[PBE+D3(BJ)] trigonal TaMoS3Se (space group P-3m1), +2.4% uniaxial strain along [11-20]: N(E) within ~0.4 eV of E_F = 0.333 states/eV per atom, strain-induced change in total energy = 5.464 meV atom⁻¹, uniaxial stress (tension positive) = 3.956 GPa